1. unpassivated Si(111) surface in the 2×2 adatom–rest-atom structure, C atom (in C5H7O2; bonded to O and 2 C; one of 2 alike) of reacted acetylacetone (enol) (split into C5H7O2 (on Si) and H (on Si)), adsorbed at an areal density of 0.65/nm²: r2SCAN+rVV10 (remark: the real surface's full reconstruction is left out; other products may be lower) C–O bond length 1.31 Å, smallest bonded C–C distance 1.40 Å, maximum C–C bond length 1.47 Å, height h above the top non-H atom of the adsorbate-free slab 2.3 Å
2. HfZrO4 (Pc), C on O's site next to La on Zr's site, polar orthorhombic phase, Hf and Zr in alternate (001) planes, charge -1, at a 4-fold site of O, C1 symmetry: HSE06 at r2SCAN's lattice C–O bond length at the defect 1.544 Å
3. bixbyite In2O3 (Ia-3), C on O's site next to Ti on In's site, charge +1, C1 symmetry: PBEsol at r2SCAN's lattice C–O bond length at the defect 1.485 Å
4. adsorbate-free Cu(110), C atom (in CO; bonded to O, and to Cu of the surface) of the adsorbed product of the step CoCp(CO)2 → Co(C5H5)(CO)* + CO*, adsorbed at an areal density of 0.93/nm²: r2SCAN+rVV10 (remark: the product may have lower forms) C–O bond length 1.14 Å, r(C_ads–Cu_surf) 1.82 Å, height h above the top non-H atom of the adsorbate-free slab 1.9 Å